Simulation summary

| Crystal | Symmetry | Case | Functional | Result |
|---|---|---|---|---|
| CaAg2In | P4/mmm | - | AM05 | N(E) within ~0.2 eV of E_F 0.486 states/eV per atom |
| Hf3Te2 | I4/mmm | uniaxial [100] strain of +4.5%, laterally clamped | r2SCAN+D3(BJ) | N(E) within ~0.2 eV of E_F 0.462 states/eV per atom; E_strained − E_unstrained 21.68 meV/atom; uniaxial stress (tension positive) 6.266 GPa |
| Y2IrNiB2N2 | P-4m2 | - | HSE | N(E) within ~0.2 eV of E_F 0.274 states/eV per atom |
| LuCoSi | P4/nmm | - | r2SCAN+SOC | N(E) within ~0.2 eV of E_F 0.634 states/eV per atom |